Compound	Symmetry	Functional	Result	lab value
zinc vanadium nitride Zn4VN4	#215	DFT-PBEsol	density ρ 5.913 g/cm³; avg. NN distance rNN 1.995 Å; cell parameter a 4.695 Å; average distance from the Zn site to its first coordination shell 2.163 Å	-
PbB2SnO6	#148	DFT-r2SCAN	density ρ 6.065 g/cm³; avg. NN distance rNN 1.566 Å; cell parameter a 4.988 Å; cell parameter along the c axis 16.90 Å; ⟨d⟩ from the Pb site to its 6 NNs 2.576 Å	-
yttrium lanthanum oxide YLaO3	#156	DFT-r2SCAN	density ρ 6.112 g/cm³; avg. NN distance rNN 2.329 Å; cell parameter a 3.801 Å; cell parameter along the c axis 5.990 Å; ⟨d⟩ from the La site to its 4 NNs 2.400 Å	-
WTiC	Pna21	DFT-r2SCAN	density ρ 10.77 g/cm³; avg. NN distance rNN 2.104 Å; cell parameter a 5.242 Å; b lattice parameter 6.036 Å; cell parameter along the c axis 4.751 Å; ⟨d⟩ from the Ti site to its 3 NNs 2.122 Å	-
Al2GaP2As	#156	DFT-PBE	density ρ 3.316 g/cm³; avg. NN distance rNN 2.401 Å; cell parameter a 3.947 Å; cell parameter along the c axis 9.671 Å; ⟨d⟩ from the Al site to its 4 NNs 2.411 Å	-
Hf2ZrSiO8	#115	DFT-PBEsol	density ρ 8.008 g/cm³; avg. NN distance rNN 1.978 Å; cell parameter a 3.461 Å; cell parameter along the c axis 10.46 Å; ⟨d⟩ from the Si site to its 4 NNs 1.908 Å	-
ZrSSe	#187	PBE+D3(BJ)	density ρ 4.879 g/cm³; avg. NN distance rNN 2.640 Å; cell parameter a 3.599 Å; cell parameter along the c axis 12.28 Å; ⟨d⟩ from the Zr site to its 6 NNs 2.640 Å	-
AlB2-type TiB2	-	DFT-PBE	density ρ 4.492 g/cm³; avg. NN distance rNN 1.961 Å; cell parameter a 3.033 Å; cell parameter along the c axis 3.224 Å; ⟨d⟩ from the Ti site to its 12 NNs 2.380 Å	density = 4.5 g/cm³ (pore-free), a = 3.026 Å (hexagonal)
tantalum niobium nitride TaNbN2	#5	DFT-PBE	density ρ 11.45 g/cm³; avg. NN distance rNN 2.219 Å; cell parameter a 4.121 Å; b lattice parameter 10.31 Å; cell parameter along the c axis 6.515 Å; lattice parameter β (conventional cell) 108.4 deg	-
CO2	#180	DFT-r2SCAN	density ρ 3.036 g/cm³; avg. NN distance rNN 1.384 Å; cell parameter a 4.246 Å; cell parameter along the c axis 4.623 Å; ⟨d⟩ from the C site to its 4 NNs 1.384 Å	CO2 (solid, Pa-3): density = 1.56 g/cm³ (solid)
Sr2AlNbO6	P4/mmm	DFT-PBE	density ρ 5.268 g/cm³; avg. NN distance rNN 2.101 Å; cell parameter a 3.959 Å; cell parameter along the c axis 7.865 Å; ⟨d⟩ from the Al site to its 6 NNs 1.975 Å	-
cadmium antimonide CdSb	#123	DFT-r2SCAN	density ρ 6.978 g/cm³; avg. NN distance rNN 2.935 Å; cell parameter a 3.051 Å; cell parameter along the c axis 11.97 Å; ⟨d⟩ from the Cd site to its 6 NNs 3.012 Å	CdSb (Pbca): density = 6.92 g/cm³ (300 K)